Simulation summary

* KCdB3O6 (C2/c): DFT-HSE06 calculated electronic band gap 5.6 eV